Formula; Symmetry; Method; Result
Na2CdOF2; I4/mmm; r2SCAN+rVV10; "mass per unit volume 4.77 g/cm^3; E_compound − E_competing phases 58 meV per atom; energy of cohesion 3.74 eV per atom"
PtSnS2; #7; r2SCAN+rVV10; "mass per unit volume 7.41 g/cm^3; E_compound − E_competing phases 203 meV per atom; energy of cohesion 4.33 eV per atom"
Ba3SrCu2Se4; #11; r²SCAN; "mass per unit volume 5.10 g/cm^3; E_compound − E_competing phases 63 meV per atom; energy of cohesion 4.43 eV per atom; density of states at the Fermi energy 0.06 per eV per atom"
Fe4ZnAl5; #83; r²SCAN; "mass per unit volume 5.50 g/cm^3; energy of cohesion 3.99 eV per atom; density of states at the Fermi energy 0.287 per eV per atom"
Hf2SnO5; #14; r2SCAN+rVV10; "mass per unit volume 8.95 g/cm^3; E_compound − E_competing phases 26 meV per atom; energy of cohesion 7.12 eV per atom"
RbPbBi; #62; r²SCAN; "mass per unit volume 6.32 g/cm^3; E_compound − E_competing phases 38 meV per atom; energy of cohesion 2.30 eV per atom"
NaFeCr4S8; #216; r²SCAN; "mass per unit volume 3.44 g/cm^3; E_compound − E_competing phases 37 meV per atom; energy of cohesion 4.08 eV per atom"
Cs4SiI3; I-43m; SCAN; mass per unit volume 3.60 g/cm^3
RuPoBr6; #1; r2SCAN+rVV10; "mass per unit volume 5.11 g/cm^3; E_compound − E_competing phases 40 meV per atom; energy of cohesion 2.67 eV per atom"
SrMnGeO5; #58; r2SCAN+U; "mass per unit volume 4.61 g/cm^3; E_compound − E_competing phases 111 meV per atom"
RuV2O7; #14; r2SCAN+rVV10; "mass per unit volume 5.14 g/cm^3; E_compound − E_competing phases 17 meV per atom; energy of cohesion 5.75 eV per atom"
FeScAlCrTe6; #11; r2SCAN+rVV10; "mass per unit volume 5.22 g/cm^3; E_compound − E_competing phases 36 meV per atom; energy of cohesion 3.76 eV per atom"
Zn3InN3; #10; r²SCAN; "mass per unit volume 6.49 g/cm^3; E_compound − E_competing phases 61 meV per atom; energy of cohesion 3.01 eV per atom; density of states at the Fermi energy 0.00 per eV per atom"
Li2FeF4; #65; r2SCAN+U; "mass per unit volume 3.59 g/cm^3; E_compound − E_competing phases 109 meV per atom"
LaAgRuO4; Pmc21; r²SCAN; "mass per unit volume 6.83 g/cm^3; E_compound − E_competing phases 91 meV per atom; energy of cohesion 5.35 eV per atom; density of states at the Fermi energy 0.20 per eV per atom"
CoPdZn2; #225; GGA-PBEsol; "mass per unit volume 9.81 g/cm^3; density of states at the Fermi energy 0.48 per eV per atom"